{"compound": "hexagonal gallium mononitride", "system": "arsenic-zinc pair (As_N–Zn_Ga), charge 0, spin 1/2, about Cs symmetry, nucleus: Ga with 3 N at 1.92 to 1.93 Å and 1 As at 2.29 Å, 2.29 Å from the atom with the most spin", "method": "DD-PBE0 on HSE06 geometries", "remark": "the isotropic part lacks core polarization", "isotropic hyperfine parameter a(⁶⁹Ga) [MHz]": -40.1, "axial hyperfine coupling constant b of ⁶⁹Ga (with A∥ = a + 2b) [MHz]": 3.42}
{"compound": "zinc-blende GaAs", "space_group": "F-43m", "system": "interstitial Ta, charge +1, spin 1, about C3v symmetry, nucleus: Ga with 4 As at 2.44 to 2.45 Å, 4.7 Å from the atom with the most spin, mean of 6 alike", "method": "DD-PBE0 on HSE06 geometries", "remark": "the isotropic part lacks core polarization", "isotropic hyperfine parameter a(⁶⁹Ga) [MHz]": 22.9, "axial hyperfine coupling constant b of ⁶⁹Ga (with A∥ = a + 2b) [MHz]": 1.00}
{"compound": "β-gallium sesquioxide", "system": "calcium-nitrogen pair (Ca_Ga–N_O), charge +3, spin 1/2, on the O site with 3 Ga at a mean 1.91 Å and the Ga site with 6 O at a mean 2.00 Å, about C1 symmetry, nucleus: Ga with 5 O at 1.84 to 2.15 Å, 2.72 Å from the atom with the most spin", "method": "PBEsol on HSE06 geometries", "remark": "the isotropic part lacks core polarization", "isotropic hyperfine parameter a(⁶⁹Ga) [MHz]": 22.8, "axial hyperfine coupling constant b of ⁶⁹Ga (with A∥ = a + 2b) [MHz]": 2.30}
{"compound": "zinc-blende gallium monophosphide", "space_group": "F-43m, cubic", "system": "gold atom occupying a gallium lattice site (Au_Ga), charge -1, spin 1/2, about Cs symmetry, nucleus: Ga with 4 P at 2.35 to 2.38 Å, 5.87 Å from the atom with the most spin, mean of 2 alike", "method": "PBEsol on HSE06 geometries", "remark": "the isotropic part lacks core polarization", "isotropic hyperfine parameter a(⁶⁹Ga) [MHz]": 35.9, "axial hyperfine coupling constant b of ⁶⁹Ga (with A∥ = a + 2b) [MHz]": 5.09}